First-principles data

TiNb3Mo4 [Pmmm], Hf substituting for Nb (site 1 of 2), 8.33% Hf | r²SCAN+SOC | density of states N(E) averaged over approximately E$_{F}$ ± 0.4 eV: 0.985 states/eV per atom
Mg3ZrPt2 [Pmc21], neutral Mg-on-Pt antisite (next to 5 Mg and 4 Zr), 24-atom cell | v2-sregTM | density of states N(E) averaged over approximately E$_{F}$ ± 0.4 eV: 0.529 states/eV per atom
Ni$_{3}$In [Pm$\bar{3}$m, No. 221], Ge on the In site, 12.5% Ge-doped | WC | density of states N(E) averaged over approximately E$_{F}$ ± 0.4 eV: 1.288 states/eV per atom | spin polarisation near the Fermi level: -7.35 % | M$_{tot}$ per cell: 1.546 Bohr magnetons | largest local magnetic moment (spin contribution): 0.072 Bohr magnetons
Ca2Au3Zn4Sn [C222], In substituting for Au (8-fold site), 1 in 9 | r²SCAN+rVV10 | density of states N(E) averaged over approximately E$_{F}$ ± 0.4 eV: 0.382 states/eV per atom
Ta$_{3}$Bi$_{2}$S$_{6}$ [P6$_{3}$/mcm, No. 193] | TM | density of states N(E) averaged over approximately E$_{F}$ ± 0.4 eV: 0.378 states/eV per atom
tetragonal yttrium disilicide, Au on the Si site, substituted fraction x = 1/20 | r²SCAN | density of states N(E) averaged over approximately E$_{F}$ ± 0.4 eV: 0.390 states/eV per atom
Hf$_{2}$RuRh [Fm$\bar{3}$m, No. 225], Ag on the Rh site, substituted fraction x = 1/8 | optB88-vdW | density of states N(E) averaged over approximately E$_{F}$ ± 0.4 eV: 0.714 states/eV per atom
MoSi$_{7}$C$_{8}$ [I$\bar{4}$m2, No. 119], B on the Si site (site 1 of 2), substituted fraction x = 1/14 | r²SCAN+D3(BJ)-ATM | density of states N(E) averaged over approximately E$_{F}$ ± 0.4 eV: 0.086 states/eV per atom | spin polarisation near the Fermi level: 92.54 % | M$_{tot}$ per cell: 3 Bohr magnetons | largest local magnetic moment (spin contribution): 0.831 Bohr magnetons